DFT results

## clean GaAs(110) surface, surface Ga atom (bonded to 3 As, and to N of the adsorbate; 0.4 Å below the adsorbate-free surface's top heavy atom) beside intact adsorbed pyridine, coverage 0.74 per nm²
r2SCAN+rVV10 results
length of the Ga–As bond: 2.45 angstrom
bond length between surface Ga and adsorbate N: 2.09 angstrom